Computed values

Ca4GeO6 (space group R-3c); DFT-r2SCAN; aa component of the lattice thermal conductivity tensor at 300 K (BTE with r2SCAN force constants) 4.65 W m⁻¹ K⁻¹; κ_lat,b (300 K, BTE, r2SCAN) 4.65 W m⁻¹ K⁻¹; c-axis lattice thermal conductivity at 300 K from the Boltzmann transport equation with r2SCAN 6.86 W m⁻¹ K⁻¹; phonon MFP at 50% of cumulative κ_L at 300 K from the Boltzmann transport equation with r2SCAN 20.3 nm; isotropic average of the lattice thermal conductivity tensor at 300 K without isotopic disorder (phonon Boltzmann equation, r2SCAN meta-GGA) 5.43 W m⁻¹ K⁻¹; r2SCAN BTE 4ph share of heat-carrying phonon scattering at T = 300 K 6.5 %
MgSc2O (space group P63/mmc); DFT-r2SCAN; 300 K resistivity of 8-nm-wide square nanowires calculated with the r²SCAN functional 30.6 μΩ cm